* α-cristobalite SiO2(101) with 4.9 single silanols per nm², band of the twist of CH2 bonded to C and N (mixed with the rock of CH3 bonded to C; one mode per cell) at the reacting site after the step O-SiMe3* + SiH2(NEt2)2 → O-SiH2(NEt2)* + SiMe3(NEt2) (earlier: SiMe3(NMe2) binds at O-H and loses NMe2 as HNMe2), 1.6 nm² cell: rev-vdW-DF2 (remark: such values missed their lab check in r2SCAN+rVV10; the product may have lower forms) ν̃_harm 1283 cm^-1
* bare monoclinic HfO$_{2}$ ($\bar{1}$11) slab, band of the antisymmetric C-H stretch of CH3 bonded to N (the 3rd highest in wavenumber of 3 such; 2 modes per cell) at the reacting site after the step SiMe2(NMe2)2 → SiMe2(NMe2)* + NMe2*, A$_{cell}$ = 1.3 nm²: rev-vdW-DF2 (remark: such values missed their lab check in r2SCAN+rVV10; the product may have lower forms) intensity-weighted mean harmonic frequency 2843 cm^-1
* amorphous Si$_{3}$N$_{4}$ surface terminated with 4.3 NH$_{2}$ and 4.3 NH groups per nm², band of the symmetric N-H stretch of weakly hydrogen-bonded NH2 bonded to Si (one mode per cell) at the reacting site before the step N-H* + HfCl4 → N-HfCl3* + HCl, A$_{cell}$ = 1.2 nm²: PBEsol (remark: such values missed their lab check in r2SCAN+rVV10; one small patch, and a learned potential made the glass) ν̃_harm 3313 cm^-1
* Ru(0001), with a quarter layer of O in hcp hollows (2×2), band of the antisymmetric Ru-C stretch of CH bonded to two C and Ru (mixed with the skeletal bend at CH bonded to two C and Ru; 2 modes per cell) at the reacting site after the step RuCp2 → Ru(C5H5)* + C5H5*, 1.0 nm² cell: PBEsol (remark: such values missed their lab check in r2SCAN+rVV10; the product may have lower forms) intensity-weighted mean harmonic frequency 387 cm^-1